Calculated properties

compound & space group & case & method & result \\
\hline
orthorhombic MgAg$_2$TeSe$_4$ & Imma & Li substitutional on Mg, 1 of 4 replaced & PBEsol & electronic density of states near the Fermi level (within about 0.4 eV) 0.365 states/eV per atom \\
triclinic Y$_2$Sc$_4$AsS$_5$ & P1 & - & r2SCAN & electronic density of states near the Fermi level (within about 0.4 eV) 0.475 states/eV per atom; polycrystalline shear modulus in the Voigt-Reuss-Hill approximation 56.07 GPa; isotropic Young's modulus in the Voigt–Reuss–Hill (VRH) scheme 141.3 GPa; mixing enthalpy with respect to C2/m Sc$_6$AsS$_5$ and C2/m Y$_6$AsS$_5$ 21.18 meV per atom; VRH Poisson's ratio 0.260; polycrystalline longitudinal sound velocity 6.397 km/s \\
trigonal TiNiGe & P31m & - & PBEsol & electronic density of states near the Fermi level (within about 0.4 eV) 0.705 states/eV per atom \\
hexagonal MoIr$_3$ & P6$_3$/mmc & La substitutional on Mo, 1 of 6 replaced & LDA & electronic density of states near the Fermi level (within about 0.4 eV) 0.598 states/eV per atom \\
orthorhombic lanthanum titanium trioxide & - & Cd substitutional on La, Cd doping level: 12.5% & rev-vdW-DF2 & electronic density of states near the Fermi level (within about 0.4 eV) 0.399 states/eV per atom \\
orthorhombic W$_3$Mo$_5$ & Pmm2 & Cr substitutional on Mo (site 4 of 5), Cr doping level: 5% & PBEsol & electronic density of states near the Fermi level (within about 0.4 eV) 0.598 states/eV per atom \\
monoclinic Ba$_3$Pt$_7$B$_2$ & C2/m & Ga substitutional on B, 1 of 6 replaced & vdW-DF2 & electronic density of states near the Fermi level (within about 0.4 eV) 0.295 states/eV per atom \\
trigonal SrPt$_2$Si & P3$_2$12 & La substitutional on Sr, 1 of 9 replaced & LDA & electronic density of states near the Fermi level (within about 0.4 eV) 0.396 states/eV per atom \\